Within DFT-r2SCAN, CaPdGeSi2 (I4mm) is found to have a density of states within about 0.2 eV of the Fermi level of 0.283 states/eV per atom.
Within DFT (LDA), hexagonal MoRh$_{2}$ (P6$_{3}$/mmc, no. 194) is found to have a density of states within about 0.2 eV of the Fermi level of 0.999 states/eV per atom.
cubic VMo$_{3}$ (Fm$\bar{3}$m, no. 225) (keeping the NbMo$_{3}$ lattice) was studied in DFT-PBEsol, where its density of states within about 0.2 eV of the Fermi level equals 0.556 states/eV per atom, its mean Fermi velocity equals 6.080 10⁵ m/s, its Drude plasma energy (mean over directions) equals 7.106 eV and its resistivity times mean free path, ρλ (mean over directions) equals 7.556 10⁻¹⁶ Ω m².
hexagonal Mg$_{4}$IrPtAl$_{2}$ (P$\bar{6}$m2, no. 187) was studied in DFT-HSE06, where its density of states within about 0.2 eV of the Fermi level equals 0.359 states/eV per atom.
Within vdW-DF-cx, Nb2Al (P63/mmc) is found to have a density of states within about 0.2 eV of the Fermi level of 0.746 states/eV per atom.
cubic NbAl (P2$_{1}$3, no. 198) was studied in HISS, where its density of states within about 0.2 eV of the Fermi level equals 0.629 states/eV per atom.
hexagonal TiOsP (P$\bar{6}$2m, no. 189) was studied in DFT (LDA), where its density of states within about 0.2 eV of the Fermi level equals 0.728 states/eV per atom.
Within r2SCAN+SOC, orthorhombic ordered Hf$_{0.5}$Ti$_{0.5}$B$_{2}$ (Pmmm, no. 47) is found to have a density of states within about 0.2 eV of the Fermi level of 0.115 states/eV per atom.
rhombohedral Au$_{2}$In$_{2}$SnSb (R3m, no. 160) was studied in SG4, where its density of states within about 0.2 eV of the Fermi level equals 0.328 states/eV per atom.
monoclinic Ir$_{2}$Cu$_{2}$Pt (C2/m, no. 12) was studied in DFT-r2SCAN, where its density of states within about 0.2 eV of the Fermi level equals 0.694 states/eV per atom.
Within LDA (VWN), Sn2SSeTe2 (P3m1) (+1% biaxial strain in the (0001) plane) is found to have a density of states within about 0.2 eV of the Fermi level of 0.337 states/eV per atom.
Within SOGGA, rhombohedral BaMgCu$_{2}$ (R$\bar{3}$m, no. 166) (keeping the BaMgAu$_{2}$ lattice) is found to have a density of states within about 0.2 eV of the Fermi level of 0.551 states/eV per atom and a mean Fermi velocity of 5.322 10⁵ m/s.